Calculated properties

1. NbW2AgAl5 in C2, No. 5, biaxially strained by -0.5% in the (100) plane: r²SCAN a 4.493 angstrom, cell parameter along the b axis 9.807 angstrom, unit-cell parameter c 6.832 angstrom, calculated density 8.182 g/cc, avg. NN distance r_NN 2.621 angstrom, distance from silver to the closest atom in its first coordination shell 2.479 angstrom
2. Nb3TeSe5 in Cm, No. 8: r2SCAN+D3(BJ) ΔE_f -0.90 eV per atom
3. Mg2Cd3S3Se2 in Imm2, No. 44, [001] axis strained uniaxially by +0.5%: r2SCAN+rVV10 calculated band-gap energy 1.80 eV
4. ZrNbGa in I4/mmm, No. 139: LDA (remark: doubtful: it includes the strain energy of another functional's geometry) ΔE_f -0.47 eV per atom
5. C7H4NiO2S7 in C2/c, No. 15: vdW-DF-cx (remark: doubtful) orientationally averaged effective hole mass (harmonic average) 4.175 mₑ
6. In2SnI6 in R3: PBEsol+D3(BJ) (remark: doubtful: it includes the strain energy of another functional's geometry) ΔE_f -0.83 eV per atom
7. K2TeI6 in I4/m: HSE06 calculated density 4.043 g/cc, avg. NN distance r_NN 3.112 angstrom, a 8.089 angstrom, unit-cell parameter c 12.14 angstrom, avg. 1NN shell distance (I site) 2.933 angstrom
8. CsUO3Br in P21/m, No. 11, [010] axis strained uniaxially by +3%: PBEsol volume per atom 23.9 Å^3/atom
9. Pd7Al in I4/mmm, No. 139, biaxially strained by +1.6% in the (001) plane: PBEsol calculated band-gap energy 0.00 eV
10. In4BN2As3 in R3m: PET-OMAD-S (machine-learned potential) ΔE_f 0.09 eV per atom
11. Pd2AuTe6 in P-31m, No. 162, biaxially strained by -1.2% in the (0001) plane: r2SCAN+rVV10 volume per atom 24.6 Å^3/atom
12. ScTaRu in Pmmm, No. 47, fixed HfScRu cell: r²SCAN avg. NN distance r_NN 2.845 angstrom, avg. 1NN shell distance (Ta site) 3.003 angstrom